DFT results

According to HSE06, trigonal V$_{2}$Re$_{2}$S$_{3}$Te$_{5}$ [P3m1] has a DOS within ~0.4 eV of E$_{F}$ of 0.295 states/eV per atom and a DOS spin polarization near E$_{F}$ of 45.34 %.
At the WC level, tetragonal Mn$_{2}$CoInN [P4/mmm] shows a total magnetic moment per atom of 0.7 μB per atom.